Simulation summary

Q: What does PBEsol give for Y2CoAl3 in Cm?
A: The longitudinal speed of sound in a polycrystal is 5.423 km/s, the transverse speed of sound in a polycrystal is 2.812 km/s and the elastic Debye temperature is 349.5 K.

Task: estimate the PBEsol result for TaZrWMo in P4mm.
Answer: bulk modulus 201 GPa

Task: estimate the PBEsol result for AuGaSe2 in P-4m2.
Answer: lowest optical phonon at the zone centre (negative if imaginary) -28.41 cm⁻¹

Task: estimate the PET-MAD-S 1.6 (machine-learned potential) result for Nb2Pd in Fmmm.
Answer: lowest optical phonon at the zone centre (negative if imaginary) 76.05 cm⁻¹

Q: What does MACE-MPA-0 (machine-learned potential) give for HfIn3N4 in Pm-3m ((110) in-plane biaxial strain of -0.8%) (remark: without LO-TO splitting)?
A: The highest zone-center phonon is 420 cm⁻¹.

Q: What does vdW-DF-cx give for Sc2HfInC in P4/mmm (+0.5% uniaxial strain along [110])?
A: The density of states within about 0.2 eV of the Fermi level is 0.408 states/eV per atom, the energy relative to the unstrained cell is 0.302 meV/atom and the uniaxial stress, positive in tension is 1.010 GPa.

Q: What does PBEsol+DMFT give for Ba2V3O9 in P21?
A: The largest lasting moment of a d shell in the paramagnet is 0.992 μB and the largest instantaneous moment of a d shell is 1.577 μB.

Q: What does HSE06 give for YIn3O6 in R3 (remark: doubtful: it includes the strain energy of another functional's geometry)?
A: The formation energy is -2.12 eV per atom.